Computed values

| compound | symmetry | case | method | remark | result |
|---|---|---|---|---|---|
| BaHfAs2O8 | C2/m | on the lattice of BaTiAs2O8 | r2SCAN | - | lowest ω$_{opt}$(Γ) (< 0 if imaginary) 16.91 1/cm; mean high-frequency relative permittivity 3.136; directionally averaged long-wavelength refractive index 1.771 |
| CuSn$_2$ | I4/mcm | - | r2SCAN | - | lowest ω$_{opt}$(Γ) (< 0 if imaginary) 64.38 1/cm |
| NiNbVO$_6$ | P1 | - | SevenNet-l3i5 (machine-learned potential) | doubtful | lowest ω$_{opt}$(Γ) (< 0 if imaginary) 84.24 1/cm |
| Hf$_5$Ag | P4/mmm | - | LDA | - | lowest ω$_{opt}$(Γ) (< 0 if imaginary) 54.96 1/cm |
| AgBC4N4 | P-43m | - | PBEsol | - | lowest ω$_{opt}$(Γ) (< 0 if imaginary) 51.61 1/cm |
| Pt$_2$Pd$_2$Mg | Immm | at the lattice parameters of Pt$_2$Pd$_2$Zn | PBEsol | - | lowest ω$_{opt}$(Γ) (< 0 if imaginary) 70.54 1/cm |
| La2CrMoO8 | C2 | +1% uniaxial strain along [001] | PBEsol | - | lowest ω$_{opt}$(Γ) (< 0 if imaginary) -66.40 1/cm |
| CuAgHgSnS$_4$ | I$\bar{4}$ | under biaxial strain of +2.25% in the (001) plane, other dimensions fixed | r2SCAN | - | lowest ω$_{opt}$(Γ) (< 0 if imaginary) 36.11 1/cm |